Computed values

scalar-relativistic LDA predicts that the Kr–Pd pair (neutral atoms, isolated) (energies in the center-of-mass system, classical scattering by the repulsive branch of the lowest state identified) (remark: not checked against measurements) has a transport cross-section σtr at E = 100 eV of 4.57 Å², a transport cross-section σtr at E = 300 eV of 2.98 Å², a transport cross-section σtr at E = 1000 eV of 1.68 Å² and a transport cross-section σtr at E = 3000 eV of 0.878 Å². scalar-relativistic ωB97M-V predicts that the Ne–Sb pair (neutral atoms, isolated) (energies in the center-of-mass system, classical scattering by the repulsive branch of the lowest state identified) (remark: not checked against measurements) has a transport cross-section σtr at E = 100 eV of 3.46 Å², a transport cross-section σtr at E = 300 eV of 2.09 Å², a transport cross-section σtr at E = 1000 eV of 1.02 Å² and a transport cross-section σtr at E = 3000 eV of 0.478 Å². scalar-relativistic PBE0 predicts that an isolated pair of neutral Mo and Hg atoms (lowest electronic state found, classical scattering by the repulsive part of the potential, by centre-of-mass energy) (remark: not checked against measurements) has a transport cross-section σtr at E = 100 eV of 5.48 Å², a transport cross-section σtr at E = 300 eV of 3.51 Å², a transport cross-section σtr at E = 1000 eV of 2.05 Å² and a transport cross-section σtr at E = 3000 eV of 1.14 Å². scalar-relativistic r²SCAN predicts that the Ir–Pt pair (neutral atoms, isolated) (energies in the center-of-mass system, classical scattering by the repulsive branch of the lowest state identified) (remark: not checked against measurements) has a transport cross-section σtr at E = 100 eV of 5.40 Å², a transport cross-section σtr at E = 300 eV of 3.70 Å², a transport cross-section σtr at E = 1000 eV of 2.25 Å² and a transport cross-section σtr at E = 3000 eV of 1.33 Å². scalar-relativistic Hartree-Fock gives the Se–Y pair (neutral atoms, isolated) (energies in the center-of-mass system, classical scattering by the repulsive branch of the lowest state identified) (remark: not checked against measurements) a transport cross-section σtr at E = 100 eV of 4.83 Å², a transport cross-section σtr at E = 300 eV of 2.89 Å², a transport cross-section σtr at E = 1000 eV of 1.50 Å² and a transport cross-section σtr at E = 3000 eV of 0.796 Å². scalar-relativistic PBE0 gives the W–Re pair (neutral atoms, isolated) (energies in the center-of-mass system, classical scattering by the repulsive branch of the lowest state identified) (remark: not checked against measurements) a transport cross-section σtr at E = 100 eV of 4.96 Å², a transport cross-section σtr at E = 300 eV of 3.46 Å², a transport cross-section σtr at E = 1000 eV of 2.13 Å² and a transport cross-section σtr at E = 3000 eV of 1.27 Å². scalar-relativistic Hartree-Fock gives the Ga–Sr pair (neutral atoms, isolated) (energies in the center-of-mass system, classical scattering by the repulsive branch of the lowest state identified) (remark: not checked against measurements) a transport cross-section σtr at E = 100 eV of 4.42 Å², a transport cross-section σtr at E = 300 eV of 2.60 Å², a transport cross-section σtr at E = 1000 eV of 1.41 Å² and a transport cross-section σtr at E = 3000 eV of 0.745 Å². scalar-relativistic ωB97M-V predicts that an isolated pair of neutral He and Pt atoms (lowest electronic state found, classical scattering by the repulsive part of the potential, by centre-of-mass energy) (remark: not checked against measurements) has a transport cross-section σtr at E = 100 eV of 1.67 Å², a transport cross-section σtr at E = 300 eV of 0.909 Å², a transport cross-section σtr at E = 1000 eV of 0.401 Å² and a transport cross-section σtr at E = 3000 eV of 0.161 Å². scalar-relativistic r²SCAN gives the Ar–K pair (neutral atoms, isolated) (energies in the center-of-mass system, classical scattering by the repulsive branch of the lowest state identified) (remark: not checked against measurements) a transport cross-section σtr at E = 100 eV of 3.79 Å², a transport cross-section σtr at E = 300 eV of 2.07 Å², a transport cross-section σtr at E = 1000 eV of 0.917 Å² and a transport cross-section σtr at E = 3000 eV of 0.395 Å². scalar-relativistic Hartree-Fock gives an isolated pair of neutral Be and Si atoms (lowest electronic state found, classical scattering by the repulsive part of the potential, by centre-of-mass energy) (remark: not checked against measurements) a transport cross-section σtr at E = 100 eV of 1.62 Å², a transport cross-section σtr at E = 300 eV of 0.763 Å², a transport cross-section σtr at E = 1000 eV of 0.287 Å² and a transport cross-section σtr at E = 3000 eV of 0.0902 Å². scalar-relativistic CCSD(T) gives the Ag–Pt pair (neutral atoms, isolated) (energies in the center-of-mass system, classical scattering by the repulsive branch of the lowest state identified) (remark: not checked against measurements) a transport cross-section σtr at E = 100 eV of 5.45 Å² and a transport cross-section σtr at E = 300 eV of 3.57 Å². scalar-relativistic r²SCAN gives an isolated pair of neutral Bi atoms (lowest electronic state found, classical scattering by the repulsive part of the potential, by centre-of-mass energy) (remark: not checked against measurements) a transport cross-section σtr at E = 100 eV of 6.58 Å², a transport cross-section σtr at E = 300 eV of 4.40 Å², a transport cross-section σtr at E = 1000 eV of 2.62 Å² and a transport cross-section σtr at E = 3000 eV of 1.49 Å². scalar-relativistic LDA predicts that an isolated pair of neutral He and Ir atoms (lowest electronic state found, classical scattering by the repulsive part of the potential, by centre-of-mass energy) (remark: not checked against measurements) has a transport cross-section σtr at E = 100 eV of 1.66 Å², a transport cross-section σtr at E = 300 eV of 0.904 Å², a transport cross-section σtr at E = 1000 eV of 0.398 Å² and a transport cross-section σtr at E = 3000 eV of 0.160 Å². scalar-relativistic r²SCAN gives the V–Tl pair (neutral atoms, isolated) (energies in the center-of-mass system, classical scattering by the repulsive branch of the lowest state identified) (remark: not checked against measurements) a transport cross-section σtr at E = 100 eV of 4.80 Å², a transport cross-section σtr at E = 300 eV of 2.95 Å², a transport cross-section σtr at E = 1000 eV of 1.62 Å² and a transport cross-section σtr at E = 3000 eV of 0.874 Å². scalar-relativistic r²SCAN gives an isolated pair of neutral B and Lu atoms (lowest electronic state found, classical scattering by the repulsive part of the potential, by centre-of-mass energy) (remark: not checked against measurements) a transport cross-section σtr at E = 100 eV of 2.46 Å², a transport cross-section σtr at E = 300 eV of 1.44 Å², a transport cross-section σtr at E = 1000 eV of 0.691 Å² and a transport cross-section σtr at E = 3000 eV of 0.315 Å². scalar-relativistic LDA gives the Kr–Re pair (neutral atoms, isolated) (energies in the center-of-mass system, classical scattering by the repulsive branch of the lowest state identified) (remark: not checked against measurements) a transport cross-section σtr at E = 100 eV of 4.97 Å², a transport cross-section σtr at E = 300 eV of 3.20 Å², a transport cross-section σtr at E = 1000 eV of 1.81 Å² and a transport cross-section σtr at E = 3000 eV of 1.00 Å². scalar-relativistic Hartree-Fock gives the P–Cl pair (neutral atoms, isolated) (energies in the center-of-mass system, classical scattering by the repulsive branch of the lowest state identified) (remark: not checked against measurements) a transport cross-section σtr at E = 100 eV of 3.29 Å², a transport cross-section σtr at E = 300 eV of 1.79 Å², a transport cross-section σtr at E = 1000 eV of 0.776 Å² and a transport cross-section σtr at E = 3000 eV of 0.327 Å². scalar-relativistic Hartree-Fock predicts that the Ti–Br pair (neutral atoms, isolated) (energies in the center-of-mass system, classical scattering by the repulsive branch of the lowest state identified) (remark: not checked against measurements) has a transport cross-section σtr at E = 100 eV of 4.16 Å², a transport cross-section σtr at E = 300 eV of 2.47 Å², a transport cross-section σtr at E = 1000 eV of 1.22 Å² and a transport cross-section σtr at E = 3000 eV of 0.596 Å². scalar-relativistic Hartree-Fock gives the Si–Hf pair (neutral atoms, isolated) (energies in the center-of-mass system, classical scattering by the repulsive branch of the lowest state identified) (remark: not checked against measurements) a transport cross-section σtr at E = 100 eV of 4.01 Å², a transport cross-section σtr at E = 300 eV of 2.42 Å², a transport cross-section σtr at E = 1000 eV of 1.23 Å² and a transport cross-section σtr at E = 3000 eV of 0.625 Å². scalar-relativistic LDA gives the O–Se pair (neutral atoms, isolated) (energies in the center-of-mass system, classical scattering by the repulsive branch of the lowest state identified) (remark: not checked against measurements) a transport cross-section σtr at E = 100 eV of 2.46 Å², a transport cross-section σtr at E = 300 eV of 1.49 Å², a transport cross-section σtr at E = 1000 eV of 0.697 Å² and a transport cross-section σtr at E = 3000 eV of 0.312 Å². scalar-relativistic PBE0 gives the Li–In pair (neutral atoms, isolated) (energies in the center-of-mass system, classical scattering by the repulsive branch of the lowest state identified) (remark: not checked against measurements) a transport cross-section σtr at E = 100 eV of 2.16 Å², a transport cross-section σtr at E = 300 eV of 1.12 Å², a transport cross-section σtr at E = 1000 eV of 0.472 Å² and a transport cross-section σtr at E = 3000 eV of 0.189 Å². scalar-relativistic CCSD(T) gives an isolated pair of neutral Co and Kr atoms (lowest electronic state found, classical scattering by the repulsive part of the potential, by centre-of-mass energy) (remark: not checked against measurements; less sure, as one determinant describes the pair poorly) a transport cross-section σtr at E = 100 eV of 3.76 Å², a transport cross-section σtr at E = 300 eV of 2.36 Å², a transport cross-section σtr at E = 1000 eV of 1.31 Å² and a transport cross-section σtr at E = 3000 eV of 0.663 Å². scalar-relativistic ωB97M-V predicts that an isolated pair of neutral Ne and Ga atoms (lowest electronic state found, classical scattering by the repulsive part of the potential, by centre-of-mass energy) (remark: not checked against measurements) has a transport cross-section σtr at E = 100 eV of 2.70 Å², a transport cross-section σtr at E = 300 eV of 1.59 Å², a transport cross-section σtr at E = 1000 eV of 0.745 Å² and a transport cross-section σtr at E = 3000 eV of 0.339 Å². scalar-relativistic ωB97M-V gives the Si–Zn pair (neutral atoms, isolated) (energies in the center-of-mass system, classical scattering by the repulsive branch of the lowest state identified) (remark: not checked against measurements) a transport cross-section σtr at E = 100 eV of 2.99 Å², a transport cross-section σtr at E = 300 eV of 1.78 Å², a transport cross-section σtr at E = 1000 eV of 0.899 Å² and a transport cross-section σtr at E = 3000 eV of 0.417 Å².